Task: estimate the HSE06 result for N on B's site in h-BN [P63/mmc] (at the measured lattice, charge -1, spin 1/2, about Cs symmetry, nucleus: B with 3 N at 1.43 to 1.44 Å, 2.43 Å from the atom with the most spin, mean of 2 alike) (remark: a lower, rearranged state exists).
Answer: quadrupole coupling eQVzz/h of ¹¹B 3.55 MHz, field-gradient asymmetry η 0.05, net spin on the atom (in its Voronoi cell) 0.012 electrons, net s spin on the atom (in its PAW sphere) 0.003 electrons and net p spin on the atom (in its PAW sphere) 0.008 electrons